First-principles data

crystal  symmetry  method  net magnetic moment μ [μB/atom]
Co$_{5}$Fe$_{2}$Ni$_{5}$  C2/m, monoclinic  r²SCAN  1.52
Al$_{3}$Fe$_{2}$  I4/mmm, tetragonal  r²SCAN  0.01